Q: What does GLLB-SC give for HfSnO₄ in P-3m1, No. 164 (-2% equibiaxial strain in (0001))?
A: The calculated min. direct gap is 4.981 eV.

Task: estimate the SevenNet-l3i5 (machine-learned potential) result for MnFePt₃Ni₃ in P4mm, No. 99.
Answer: lowest optical-branch frequency at the BZ center (negative for an imaginary mode) 67.16 1/cm

Q: What does MACE-MPA-0 (machine-learned potential) give for LiAgF2 in R-3m?
A: The cell volume per atom is 13 Å^3/atom.

Task: estimate the DFT (PBEsol) result for CuAu-ordered Ga₀.₅Al₀.₅N.
Answer: electron band mass 0.25 mₑ

Task: estimate the r2SCAN meta-GGA result for Co₂Au₃ in R-3m, No. 166 (remark: doubtful: it includes the strain energy of another functional's geometry).
Answer: formation energy 0.2 eV/atom

Task: estimate the DFT (PBEsol) result for Ir₄ZrGa₃ in Im-3m, No. 229 (constrained to the Ir₄AlGa₃ lattice).
Answer: average DOS within approximately ±0.2 eV of the Fermi level 0.572 states/eV per atom

Q: What does DFT (PBEsol) give for perovskite-type RbNbO3 in Amm2?
A: The formation energy is -2.6 eV/atom.

Task: estimate the LAK result for EuGa₄ in I4/mmm, No. 139.
Answer: maximum local spin moment 6.437 μB

Q: What does rev-vdW-DF2 give for Mn2PBr in P3m1?
A: The lattice parameter a is 3.870 Å, the c-axis length is 6.615 Å, the density ρ is 4.273 g/cm^3 and the mean NN distance is 2.352 Å.

Task: estimate the DFT (PBE) result for NaCuHg in P-6m2, No. 187.
Answer: modulus of rigidity (Hill average) 12.09 GPa, isotropic Young's modulus in the Voigt–Reuss–Hill (VRH) scheme 31.66 GPa, elastic stiffness coefficient c11 70.91 GPa, elastic stiffness coefficient c12 41.95 GPa, elastic stiffness coefficient c13 20.99 GPa and elastic stiffness coefficient c33 18.96 GPa

Q: What does DFT (PBE) give for BaSrZrTiO₆ in Pmmm, No. 47?
A: The lattice parameter a is 4.120 Å, the lattice constant b is 5.777 Å, the c-axis length is 5.783 Å, the density ρ is 5.550 g/cm^3, the mean NN distance is 2.186 Å and the distance from titanium to the closest atom in its first coordination shell is 1.981 Å.

Q: What does PW91 give for Hf2ZrTiO8 in Cmm2 (remark: doubtful)?
A: The electron band mass is 1.49 mₑ.

Task: estimate the r2SCAN meta-GGA result for alpha-CTa2 in P-3m1.
Answer: average DOS within approximately ±0.2 eV of the Fermi level 0.217 states/eV per atom and Fermi velocity averaged over the Fermi surface 5.190 10⁵ m/s

Task: estimate the DFT (PBE) result for a nanosheet of VSeTe (in-plane εxx = εyy = -0.5%).
Answer: net magnetization 0.3 μ_B/atom

Q: What does WC give for Pt₂AgZn in Pmmm, No. 47 ((100) biaxial strain, ε∥ = +2%, ε⊥ = 0)?
A: The calculated electronic band gap is 0.0 eV.

Q: What does PBE+rVV10L give for ordered Si₀.₇₅Ge₀.₂₅O₂ in C2/m, No. 12?
A: The harmonic mean of the directional hole effective masses is 1.281 mₑ.

Task: estimate the WC result for PbMgSeTe in P3m1, No. 156.
Answer: calculated min. direct gap 1.342 eV

Task: estimate the HSE06@PBE result for ordered Ge₀.₅Si₂.₅N₄ in R-3m, No. 166.
Answer: calculated electronic band gap 3.6 eV

Task: estimate the GFN1-xTB (tight binding) result for ordered Si₀.₅Ge₀.₅ in P-3m1, No. 164.
Answer: incompressibility 78 GPa

Task: estimate the DFT (PBEsol) result for AlBAs₂ in P-3m1, No. 164 (remark: doubtful: it includes the strain energy of another functional's geometry).
Answer: formation energy 0.2 eV/atom

Q: What does DFT (PBE) give for Y₂GeSiO₇ in Cm, No. 8 (under uniaxial strain of +0.75% in the [001] direction)?
A: The cell volume per atom is 14 Å^3/atom.

Q: What does PET-MAD-S 1.6 (machine-learned potential) give for ordered W₀.₃₇₅Mo₀.₆₂₅N in P-6m2, No. 187?
A: The cell volume per atom is 10 Å^3/atom.

In experiments on unstrained Co2Ge (hexagonal, P63/mmc), the band gap is 0 eV (metallic, no gap).
Q: What does DFT (PBE) give for Co₂Ge in Pnma, No. 62 (-2% equibiaxial strain in (010))?
A: The calculated electronic band gap is 0.0 eV.

Task: estimate the HSE03 result for a nanosheet of B₂PN.
Answer: calculated min. direct gap 2.566 eV